Lu4Eu3O9 in C2/m, No. 12 was studied in DFT (r2SCAN), where its ΔE_f equals -3.50 eV/atom.